cubic TiRu2Ge [Fm-3m, #225], (110) face, 6.4 Å film by HSE06 hybrid DFT → work function 4.3 eV
tetragonal Rh4InSn6 [I-42m, #121], (100) face, 10.3 Å film by vdW-DF2 → work function 4.7 eV
tetragonal Ir3PtGa4 [P4/mmm, #123], (110) face, 8.2 Å film by HISS → work function 5.1 eV
Co2PtAl3, (110)-oriented slab, about 8 Å thick (on the ordered crystal's own axes), with Ga for the outermost Al by DFT (PBEsol) → work function 5.0 eV
monoclinic GeBiSbTe4 [Pm, #6], freestanding sheet, 2 layers by MS1 (remark: doubtful) → work function 5.2 eV
Sc2PdAg [Fm-3m], (110) surface, 9.4 Å film by r2SCAN meta-GGA → work function 3.5 eV
trigonal CoPt2Ni3 [P3m1, #156], (11-20) face, 7.9 Å film by HSE06 hybrid DFT → work function 4.6 eV
ordered In0.25Ga0.75Se, Si substituting for Ga (Si_Ga) (site 1 of 3) in a sheet, 5.56% Si by DFT (PBEsol) (remark: doubtful) → work function 3.9 eV